{"compound": "CuBSe2", "space_group": "No. 33", "method": "r2SCAN", "electron density of states mass [m_e]": 1.4, "effective density of conduction states at 300 K [per cm³]": 4.1e+19, "distance to the next conduction band [eV]": 0.33, "hole mass [m_e]": 0.52, "hole density of states mass [m_e]": 0.68, "effective density of valence states at 300 K [per cm³]": 1.4e+19}
{"compound": "Ti2VRh9", "space_group": "No. 123", "method": "r2SCAN", "states at the Fermi level per eV per atom of its element (Ti 3d)": 0.44, "states at the Fermi level per eV per atom of its element (V 3d)": 0.64, "states at the Fermi level per eV per atom of its element (Rh 4d)": 0.56}
{"compound": "Sr2Pt3Ge", "space_group": "No. 166", "method": "r2SCAN", "colour CIELAB (L*)": 82, "colour CIELAB (a*)": 1, "colour CIELAB (b*)": 8, "colour CIELAB (C*)": 8}
{"compound": "TiRhPdAu", "space_group": "No. 47", "method": "r2SCAN", "states at Fermi level with spin-orbit coupling [per eV per atom]": 0.18}